First-principles data

| crystal | space group | theory | band value of the electronic specific heat coefficient [mJ/(mol K²)] |
|---|---|---|---|
| B2 ZrCo | Pm-3m | r²SCAN | 2.48 |